DFT results

[r2SCAN+D3(BJ)-ATM] BiSnIn5Sb2Te (P1, #1): energy of mixing from In5SnSb3Te and In5SnBi3Te in the P1 structure = 0.965 meV/atom